Calculated properties

compound	symmetry	theory	in-plane (ab) hole effective mass [m₀]	hole effective mass along the c axis [m₀]
Ba2NpSe2S2	I4/mmm	r2SCAN+rVV10	2.6	3.1